Computed values

InOsHf2 (P4/mmm, no. 123) by DFT (LDA) => E_form -0.4 eV per atom
Hf3ZrSe8 (R-3m) by DFT (LDA) (remark: doubtful: it includes the strain energy of another functional's geometry) => E_form -1.3 eV per atom
Ag2Co2Ca3SrN2 (Fmmm, no. 69) by DFT-PBEsol => E_form -0.5 eV per atom
Co7K4O16 (P2_1, no. 4) by r²SCAN+rVV10 => E_form -1.3 eV per atom
Zn5MgSe6 (P-62m, no. 189) by PET-OMat-S (machine-learned potential) => E_form -0.6 eV per atom
Ba2SnAsBi (Cmc21) by MACE-MPA-0 (machine-learned potential) => E_form -0.8 eV per atom
Mg6Si2NF (Fm-3m, no. 225) by DFT-PBEsol => E_form -0.7 eV per atom
RhIrMoW (Pmmm, no. 47) by RPA@r²SCAN => E_form -0.2 eV per atom